Simulation summary

AlNbO<sub>3</sub> (Pca2<sub>1</sub>) was studied in r²SCAN, where its computed E<sub>gap</sub> equals 1.28 eV.